First-principles data

## otherwise H-terminated Si(110), gain peak (mostly the antisymmetric stretch of H bonded to two Si) in the infrared difference spectrum (after less before, reacting groups only, field normal to the surface, 20 cm-1 line width) of the step SiH2Cl* → SiH* + HCl(g) (at two bonded surface atoms (Si-SiH2Cl and Si-H)), 1.3 nm² supercell
r2SCAN+rVV10 results
remark: not checked against measurements; this method's intensities are noisy on Si and Ge, and weak ones by twofold or more; the product may have lower forms
increase in infrared intensity per cell (equivalent single line of the same height): 58 km/mol

## β-Si3N4(0001) covered with NH2 (6.0 nm⁻²) and NH (6.0 nm⁻²), gain peak (mostly the N-H stretch of hydrogen-bonded NH bonded to two Si) in the infrared difference spectrum (after less before, reacting groups only, field normal to the surface, 20 cm-1 line width) of the step N-H* + SiMe3(NMe2) → N-SiMe2(NMe2)* + CH4, 1.5 nm² supercell
r2SCAN+rVV10 results
remark: not checked against measurements; the product may have lower forms
increase in infrared intensity per cell (equivalent single line of the same height): 43 km/mol

## α-cristobalite SiO2(101) with 4.9 single silanols per nm², gain peak (mostly the antisymmetric Si-O stretch of O bonded to two Si) in the infrared difference spectrum (after less before, reacting groups only, field normal to the surface, 20 cm-1 line width) of the step O-SiH2I* + H2O → O-SiH2(OH)* + HI (earlier: SiH2I2 binds at O-H and loses I as HI), 1.6 nm² cell
r2SCAN+rVV10 results
remark: not checked against measurements; the product may have lower forms
increase in infrared intensity per cell (equivalent single line of the same height): 200 km/mol

## otherwise H-terminated Ge(110), gain peak (mostly the Ge-H stretch of GeH bonded to three Ge) in the infrared difference spectrum (after less before, reacting groups only, field normal to the surface, 20 cm-1 line width) of the step PH3(g) → PH2* + H* (at two bonded surface atoms (bare Ge and bare Ge)), 1.4 nm² supercell
r2SCAN+rVV10 results
remark: not checked against measurements; this method's intensities are noisy on Si and Ge, and weak ones by twofold or more; the product may have lower forms
increase in infrared intensity per cell (equivalent single line of the same height): 26 km/mol